Simulation summary

Compound	Symmetry	System	observed	Functional	Result
alpha-AuTi	-	+0.8% strain applied along the [001] axis	-	r²SCAN-L	electronic DOS in a window of about ±0.2 eV centered on the Fermi energy 0.518 states/eV per atom; average electron speed at the Fermi level 4.024 10⁵ m/s; strain energy per atom 0.205 meV/atom; uniaxial stress (tension positive) 0.608 GPa
PbCd3S3Se	R3m	-	-	HSE	volume 29 A^3/atom
strontium squarate	I41/amd	-	-	HSE	volume 15 A^3/atom
Sr2Mn4SnSi3	Amm2	-	-	HSE	electronic DOS in a window of about ±0.2 eV centered on the Fermi energy 0.307 states/eV per atom; spin polarization P close to the Fermi level 17.24 %; largest single-site spin moment (m_max) 3.803 Bohr magnetons
chalcopyrite silver aluminum diselenide	-	+1% [001] uniaxial strain, lateral dimensions fixed	unstrained AgAlSe2 (chalcopyrite, I-42d): band gap = 2.55 eV	HSE	calculated band-gap energy 2.3 eV
iron distannide	Fddd	FM	-	HSE	total magnetic moment per atom 0.8 μB/atom
C2GaNb4P	P-6m2	P = 3 GPa	-	r²SCAN	a 3.222 Å; length of lattice vector c 12.35 Å; density 7.424 g/cm3; mean nearest-neighbour (NN) spacing 2.312 Å; minimum first-shell coordination distance d_min of C 2.176 Å; longest C bond length in the first coordination shell 2.225 Å
Mg2SnTe4	I-42m	-	-	WC	E_f -0.5 eV per atom